* tetragonal Sr₃BeN₂O(110) slab [#123], 10.6 Å thin film: HISS (remark: doubtful: it includes the strain energy of another functional's geometry) surface energy σ 0.60 J/m2